Calculations on the Sr-terminated strontium hafnate (101)–gold(001) interface with r2SCAN+rVV10 yield a film–substrate separation of 2.61 Å.
Calculations on the hexagonal cobalt(10-10)/monoclinic zirconium tritelluride (001) interface with r2SCAN+rVV10 yield a work per unit area to separate the interface into two free surfaces of 1.54 J m⁻², a shortest distance across the interface of 2.60 Å and a contact potential difference Φ(film) − Φ(substrate) of -0.0890 eV.
Calculations on NbPt on top of a-SiO2 with r2SCAN with HSE06 band edges (remark: a learned potential made the glass; doubtful) yield a barrier height ΦBp of 4.97 eV.
Calculations on the rhombohedral trinickel diselenide (11-20)/rhombohedral LaSb5O12(10-14) interface, coincidence cell 2 with r2SCAN+rVV10 (remark: this method failed a lab check: work of separation) yield a work per unit area to separate the interface into two free surfaces of 1.81 J m⁻².
With r2SCAN+rVV10, we obtain for the corundum-type indium oxide (01−12)–titanium nitride (001) interface a film–substrate separation of 1.93 Å.
Calculations on the In0.3125Ga0.6875As/GaAs0.75Sb0.25 heterojunction, coherently strained to (001)-oriented GaAs with HSE06 + SOC yield a conduction band offset Ec(second layer) − Ec(first layer) of 0.313 eV, a valence band offset Ev(first layer) − Ev(second layer) of -0.250 eV, a computed band gap of the first layer of 0.878 eV and a computed band gap of the second layer of 0.941 eV.
With r2SCAN+rVV10 with HSE06 band edges, we obtain for rock-salt magnesium oxide (100) on layered lithium niobite (0001) a valence band offset Ev(film) − Ev(substrate) of -3.92 eV and a conduction band offset Ec(film) − Ec(substrate) of 0.410 eV.
With r2SCAN+rVV10, we obtain for the cubic hafnium nitride (100)/hexagonal carbon(0001) interface a work per unit area to separate the interface into two free surfaces of 1.04 J m⁻², a shortest distance across the interface of 2.60 Å and a contact potential difference Φ(film) − Φ(substrate) of -1.75 eV.